Calculated properties

Task: estimate the r2SCAN+rVV10 result for Na₂CePaSe₄ (sodium cerium protactinium selenide) [P2/m, #10].
Answer: Bader partial charge averaged over Na sites 0.86 e, Bader partial charge averaged over Ce sites 1.73 e, Bader partial charge averaged over Pa sites 1.93 e and Bader partial charge averaged over Se sites -1.34 e

Task: estimate the DFT-r2SCAN result for Ca3TeO6 [P21/c].
Answer: Bader partial charge averaged over Ca sites 1.60 e, Bader partial charge averaged over Te sites 3.43 e and Bader partial charge averaged over O sites -1.37 e

Task: estimate the DFT-r2SCAN result for Y₆SiP₂S₃ [C2/m, #12].
Answer: Bader partial charge averaged over Y sites 1.80 e, Bader partial charge averaged over Si sites -2.10 e, Bader partial charge averaged over P sites -1.99 e and Bader partial charge averaged over S sites -1.57 e

Q: What does r2SCAN+rVV10 give for BiAsS₃ [Pnma, #62]?
A: The Bader partial charge averaged over Bi sites is 1.41 e, the Bader partial charge averaged over As sites is 0.92 e and the Bader partial charge averaged over S sites is -0.77 e.

Task: estimate the r2SCAN+rVV10 result for KCuTiTeSe₂ [Cmcm, #63].
Answer: Bader partial charge averaged over K sites 0.81 e, Bader partial charge averaged over Cu sites 0.25 e, Bader partial charge averaged over Ti sites 1.65 e, Bader partial charge averaged over Te sites -0.70 e and Bader partial charge averaged over Se sites -1.00 e

Task: estimate the DFT-r2SCAN result for NaCl-type YbP.
Answer: Bader partial charge averaged over Yb sites 1.64 e and Bader partial charge averaged over P sites -1.64 e

Q: What does DFT-r2SCAN give for intermetallic LaCu₃ [Pmmn, #59]?
A: The Bader partial charge averaged over La sites is 1.39 e and the Bader partial charge averaged over Cu sites is -0.46 e.

Q: What does r2SCAN+U give for MgCo₃FeO₈ (magnesium cobalt iron oxide) [C2/m, #12]?
A: The Bader partial charge averaged over Mg sites is 1.77 e, the Bader partial charge averaged over Co sites is 1.59 e, the Bader partial charge averaged over Fe sites is 1.97 e and the Bader partial charge averaged over O sites is -1.06 e.